Calculated properties

NbPd3Zn2 (#123) by PET-OMat-S (machine-learned potential) -> ΔEf -0.48 eV atom⁻¹
ZrSi6C3Ge4 (#44) by DFT-PBEsol -> ΔEf 0.20 eV atom⁻¹
Rh3Al3Si (#166) by PET-OMat-S (machine-learned potential) -> ΔEf -0.80 eV atom⁻¹
Ir2NiCuAl2 (#99) by mBEEF (remark: doubtful: it includes the strain energy of another functional's geometry) -> ΔEf -0.59 eV atom⁻¹
ZrTiV3Ir (#160) by rMS-RPBEl (remark: doubtful: it includes the strain energy of another functional's geometry) -> ΔEf -0.44 eV atom⁻¹
Rb2CaSnTe4 (#121) by hybrid DFT (HSE06) -> ΔEf -1.03 eV atom⁻¹
NiAuIn (Imma) by PET-OMat-S (machine-learned potential) -> ΔEf -0.15 eV atom⁻¹
CaYSe2 (#166) by DFT (LDA) (remark: doubtful: it includes the strain energy of another functional's geometry) -> ΔEf -2.01 eV atom⁻¹
Be2SnGeBi4 (#82) by DFT (r2SCAN) -> ΔEf 0.20 eV atom⁻¹
Ag4HF3 (#221) by DFT-PBEsol -> ΔEf -0.51 eV atom⁻¹
NbMoSi2C4 (P3m1) by PET-OMat-S (machine-learned potential) -> ΔEf 0.13 eV atom⁻¹
VTe3 (P21/m) by r2SCAN+rVV10 (remark: doubtful: it includes the strain energy of another functional's geometry) -> ΔEf -0.25 eV atom⁻¹
CaLaAuCu (#216) by optB86b-vdW -> ΔEf -0.50 eV atom⁻¹
In6AlAs6Sb (#160) by DFT (r2SCAN) -> ΔEf -0.36 eV atom⁻¹
Li2CoS2O8 (P21/c) by PBE+U -> ΔEf -2.06 eV atom⁻¹
Rb3SbO4 (Imm2) by hybrid DFT (HSE06) -> ΔEf -1.52 eV atom⁻¹